DFT results

Y7RuBr12 (space group R-3), 99Ru Mössbauer spectrum | r2SCAN+rVV10 | isomer shift against Ru metal (Ru) 0.57 mm/s | quadrupole coupling (Ru) -0.17 mm/s | field gradient Vzz (Ru) -2.13 ×10²¹ V/m² | field gradient's asymmetry (Ru) 0.00
ordered YTe₀.₇₅Se₀.₂₅ (space group Cmmm) | r2SCAN+rVV10 | plasma frequency 3.18 eV | rms Fermi velocity 5.01 ×10⁵ m/s | resistivity times mean free path 26.3 ×10⁻¹⁶ Ω m² | lowest plasma frequency 2.51 eV | highest plasma frequency 3.91 eV | resistivity times mean free path along best axis 18.7 ×10⁻¹⁶ Ω m²
C₂₂H₂₈N₂NiO₁₀ (space group P-1) | r2SCAN+rVV10 | effective density of valence states at 300 K 4.6e+20 per cm³ | distance to the next valence band of its spin 0.15 eV | distance to the valence top of the other spin 0.21 eV
ZrCo₂Ge₄O₁₂ (space group P4/nbm) | r2SCAN+U | volume 11.6 Å³/atom
Sn₃GaPt₄Ca₂ (space group P-4m2) | r2SCAN meta-GGA | absorption of a small sphere in water (400 to 700 nm) 30 μm²/μm³ | absorption of a small sphere in water (700 to 1350 nm) 5.0 μm²/μm³
Pt₂RbO₃ (space group R-3m) | r2SCAN shifted to the HSE06 gap+SOC | calculated onset above band gap 0.49 eV | onset of direct absorption at 10 per μm 3.65 eV | direct absorption at 589 nm 0.00 per μm | efficiency of an ideal solar cell 0.5 μm thick by direct absorption 11.5 %
AgNiMg₅ (space group P4/mmm) | r2SCAN meta-GGA | interband ε2 (0.5 eV) 55 | interband ε2 (0.75 eV) 46 | interband ε2 (1 eV) 22 | interband ε2 (1.25 eV) 15 | interband ε2 (1.5 eV) 14 | interband ε2 (2 eV) 17
Ni5GeB2 (space group I4/mcm) | r2SCAN meta-GGA | states at the Fermi level per eV per atom of its element (Ni 3d) 0.53 | states at the Fermi level per eV per atom of its element (Ge 4s) 0.047 | states at the Fermi level per eV per atom of its element (Ge 4p) 0.33 | states at the Fermi level per eV per atom of its element (B 2p) 0.25
Ni₁₀YCa (space group Pmmm) | r2SCAN+SOC | magnetic anisotropy constant 0.58 MJ/m³ | magnetic anisotropy energy 0.058 meV per magnetic atom | magnetic anisotropy field 4.8 T | magnetic hardness parameter 2.82 | bound on the energy product 18 kJ/m³ | spin magnetisation 0.30 T
YSb₃S₆ (space group P2₁/m) | r2SCAN+rVV10 | distance to the next valence band 0.31 eV
ZnMgSeS (space group P3m1) | r2SCAN meta-GGA | gap slope with pressure 69.0 meV/GPa | calculated gap slope with log volume -4.26 eV | calculated least direct gap slope with log volume -4.26 eV | hydrostatic bulk modulus 61.7 GPa
Ru₂SrB₂ (space group I4/mmm) | r2SCAN meta-GGA | colour CIELAB (L*) 67 | colour CIELAB (a*) -3 | colour CIELAB (b*) 2 | colour CIELAB (C*) 3